compound, space group, method, binding energy of chains [meV/Å], free chain's energy above the lowest solid [meV/Å]
orthorhombic mercury telluride HgTe, Pnma, rev-vdW-DF2, 142, 178